DFT results

- the gas-phase ion-pair formation e⁻ + MoF → Mo⁺ + F⁻ + e⁻: B2GP-PLYP-D3(BJ)//ωB97X-D3(BJ) (remark: not checked against measurements) thermochemical threshold E_th(0 K) 8.45 eV
- the gas-phase ion-pair formation e⁻ + Si(NMe2)2(OiPr) → Si(NMe2)(OiPr)⁺ + NMe2⁻ + e⁻: ωB97M-V//ωB97X-D3(BJ) (remark: not checked against measurements) thermochemical threshold E_th(0 K) 9.20 eV
- gas-phase dissociative ionization e⁻ + SiH3(nPr) → SiH2(nPr)⁺ + H + 2 e⁻: r2SCAN-D4//ωB97X-D3(BJ) (remark: not checked against measurements) thermochemical threshold E_th(0 K) 10.78 eV
- gas-phase dissociative electron attachment e⁻ + SnMe3(dmae) → SnMe2(dmae) + CH3⁻, dmae: 2-dimethylaminoethoxo: r2SCAN-D4//ωB97X-D3(BJ) (remark: not checked against measurements) thermochemical threshold E_th(0 K) 2.58 eV
- gas-phase ion-pair formation e⁻ + ZnMe(NMe2) → Zn(NMe2)⁺ + CH3⁻ + e⁻: B2GP-PLYP-D3(BJ)//ωB97X-D3(BJ) (remark: not checked against measurements) thermochemical threshold E_th(0 K) 10.46 eV
- gas-phase dissociative ionization e⁻ + TiF4(PMe3) → TiF3(PMe3) + F⁺ + 2 e⁻: B2GP-PLYP-D3(BJ)//ωB97X-D3(BJ) (remark: not checked against measurements) thermochemical threshold E_th(0 K) 22.70 eV
- electron-attachment-induced cleavage of vapor-phase NbO₂F into neutral NbO₂ and the atomic fluorine anion: ωB97M-V//ωB97X-D3(BJ) (remark: not checked against measurements) thermochemical threshold E_th(0 K) 2.83 eV
- gas-phase dissociative ionization e⁻ + HfCpCl3 → HfCpCl2⁺ + Cl + 2 e⁻: B2GP-PLYP-D3(BJ)//ωB97X-D3(BJ) (remark: not checked against measurements) thermochemical threshold E_th(0 K) 11.82 eV